CaSiN2 [Pbca], Tb on Ca's site, site 8c at 0.15 0.23 0.19 by r2SCAN with HSE06 band edges (remark: further charges may be stable) → unpaired electrons outside 4f shells (charge +1) 0.00, unpaired electrons outside 4f shells (charge 0) 1
beta-SiC, Gd replacing C, at the chemical potential limit most favorable to the defect by r2SCAN with HSE06 band edges (remark: further charges may be stable) → formation energy with Fermi level at valence band top (charge +3) 6.87 eV, formation energy with Fermi level at valence band top (charge +2) 7.99 eV, formation energy with Fermi level at valence band top (charge +1) 9.73 eV, formation energy with Fermi level at valence band top (charge 0) 11.63 eV, formation energy with Fermi level at valence band top (charge -1) 14.46 eV
HfCa6O8 [#225], Nb replacing Hf by DD-RSH-CAM → transition level above valence band (+1/0) 5.36 eV, transition level below conduction band (+1/0) 2.41 eV, transition level above valence band (0/-1) 6.23 eV, transition level below conduction band (0/-1) 1.54 eV, transition level above valence band (-1/-2) 6.92 eV, transition level below conduction band (-1/-2) 0.86 eV
InMg2AgSe4 [#8], self-trapped electron by r2SCAN+rVV10 (remark: no self-trapped carrier was found) → trapping energy 0.00 eV
CsCl-type CoFe, dilute Al solute by r2SCAN (remark: it replaces Fe) → heat of solution at saturation 0.03 eV, change of volume 0.3 Å³ per solute atom
delafossite ScCuO2 [#166], Zr replacing Sc, at the chemical potential limit most favorable to the defect by r2SCAN with HSE06 band edges (remark: further charges may be stable) → formation energy with Fermi level at valence band top (charge +1) -0.33 eV, formation energy with Fermi level at valence band top (charge 0) 2.41 eV, formation energy with Fermi level at valence band top (charge -1) 5.07 eV
Ga2TeS2 [#109], Te self-interstitial by HSE06 (remark: further charges may be stable) → transition level above valence band (+2/0) 0.51 eV, transition level below conduction band (+2/0) 2.51 eV, transition level above valence band (0/-2) 2.80 eV, transition level below conduction band (0/-2) 0.22 eV
Bi3O2S3 [#139], (001)-oriented surface, S-terminated, with Bi beneath, from the bulk band edges by HSE06 → electron affinity 4.15 eV
Sc5Te3 [#193], (0001)-oriented surface, Sc3Te3-terminated, with 2 Sc beneath and, on the other side, terminated by 2 Sc, with Sc3Te3 beneath by r2SCAN → mean surface energy 0.73 J/m², mean tensile surface stress averaged over directions 1.3 N/m
orthorhombic ZrCaO3 [#62], N replacing O, 8d site (0.2, 0.56, 0.7) by r2SCAN with HSE06 band edges → transition level above valence band (+3/+2) 1.56 eV, transition level below conduction band (+3/+2) 4.08 eV, transition level above valence band (0/-1) 2.20 eV, transition level below conduction band (0/-1) 3.44 eV
SbPS4 [#2], As replacing S, 2i site at (0.2, 0.87, 0.75) by HSE06 (remark: further charges may be stable) → transition level above valence band (+1/-1) 1.11 eV, transition level below conduction band (+1/-1) 1.64 eV
TiGe2O6 [C2/c] by r2SCAN → formation energy -2.27 eV per atom
Al2Mg2S5 [#164], Be replacing Al by r2SCAN+rVV10 with HSE06 band edges (remark: further charges may be stable) → emission width at 300 K (electron capture at charge 0) 0.47 eV
CuNdSi [#194], (10-10)-oriented surface, CuSi-terminated, with CuSi beneath by r2SCAN → work function 4.60 eV
NbInCa2O6 [#14], (010)-oriented surface, O-terminated, with O beneath, from the bulk band edges by HSE06 → ionization potential 8.09 eV
wurtzite GaN [P63mc], B on Ga's site next to interstitial N by r2SCAN → transition level above valence band (+3/+2) -0.21 eV, transition level above valence band (+2/+1) 0.22 eV, transition level above valence band (+1/0) 0.99 eV, transition level above valence band (0/-1) 1.91 eV
α-AgI3O8, Cu at an interstitial site by HSE06 → transition level above valence band (+2/+1) 0.68 eV, transition level below conduction band (+2/+1) 3.04 eV, transition level above valence band (+1/-1) 2.11 eV, transition level below conduction band (+1/-1) 1.61 eV
CoPt0.75Sn0.25F6 [#148], random alloy by r2SCAN+U → mixing energy 0.6 meV/atom, interaction parameter 0.027 eV per shared site, net spin moment 0.38 μB/atom, density 5.76 g/cm³, volume above Vegard's law -0.2 %
zinc-blende GaAs, (110)-oriented surface, GaAs-terminated, with GaAs beneath, from the bulk band edges by HSE06 → electron affinity 3.94 eV [experimental value: electron affinity = 4.07 eV (single crystal, (110) face, photoelectric threshold minus gap)]
BeZn3Se4 [#215], (100)-oriented surface, terminated by half a plane of Zn, with 2 Se beneath by r2SCAN → tensile surface stress averaged over directions -0.3 N/m
kesterite SnZnCu2Se4, Zn antisite on the Cu site, site 2a: 0 0 0 by HSE06 → transition level above valence band (+1/0) 0.99 eV, transition level below conduction band (+1/0) 0.00 eV
BeCN2 [#122], P replacing N by r2SCAN with HSE06 band edges (remark: further charges may be stable) → transition level above valence band (0/-2) 4.09 eV, transition level below conduction band (0/-2) 1.72 eV
SnO1.881S0.119 [P42/mnm], random alloy by r2SCAN → mixing energy 68.3 meV/atom, interaction parameter 1.829 eV per shared site, density 6.70 g/cm³, volume above Vegard's law -0.2 %
Pb0.867Sn0.133Se [#225], random alloy by r2SCAN+rVV10 → volume 28.7 Å³ per atom